Calculations on cobalt pyroarsenate (Cm, No. 8) with r2SCAN+U yield a bulk elastic modulus of 108 GPa.
Calculations on La4Ir2Sn3Ge2 (C2/m) with r²SCAN yield a bulk elastic modulus of 74 GPa.
With r²SCAN, we obtain for Y₂AuSn (Amm2, No. 38) a bulk elastic modulus of 78 GPa.
With r²SCAN, we obtain for ScGaO₃ (P6₃cm, No. 185) a bulk elastic modulus of 198 GPa.